DFT results

molybdenum (Im-3m), under [111] uniaxial tensile stress / r²SCAN (remark: past the first instability in r2SCAN) / ε<sub>trans</sub> along [1-10] at ε<sub>axial</sub> = +22.5% -5.9 % / ε<sub>trans</sub> along [1-10] at ε<sub>axial</sub> = +25% -6.6 % / ε<sub>trans</sub> along [1-10] at ε<sub>axial</sub> = +27.5% -7.2 %
nickel monoaluminide (Pm-3m), under [100] uniaxial tensile stress / r²SCAN / strain perpendicular to both the pulling direction and [010] at 1% axial extension -0.4 % / strain perpendicular to both the pulling direction and [010] at 2.5% axial extension -1.0 % / strain perpendicular to both the pulling direction and [010] at 5% axial extension -1.9 % / strain perpendicular to both the pulling direction and [010] at 7.5% axial extension -2.8 % / strain perpendicular to both the pulling direction and [010] at 10% axial extension -3.8 % / strain perpendicular to both the pulling direction and [010] at 12.5% axial extension -4.7 %
Al (Fm-3m), in compression along [111], other stresses relaxed / r²SCAN / lateral strain ε<sub>lat</sub> parallel to [1-10] at 12% axial shortening 5.7 %
tungsten (Im-3m), uniaxial tension along [111] superimposed on a constant hydrostatic pressure of 8 GPa, other stress components relaxed, stress and strain relative to the hydrostatic state / r²SCAN / strain perpendicular to both the pulling direction and [1-10] at 15% axial extension -4.0 % / strain perpendicular to both the pulling direction and [1-10] at 17.5% axial extension -4.5 % / strain perpendicular to both the pulling direction and [1-10] at 20% axial extension -5.0 % / strain perpendicular to both the pulling direction and [1-10] at 22.5% axial extension -5.5 % / strain perpendicular to both the pulling direction and [1-10] at 25% axial extension -6.0 % / strain perpendicular to both the pulling direction and [1-10] at 27.5% axial extension -6.6 %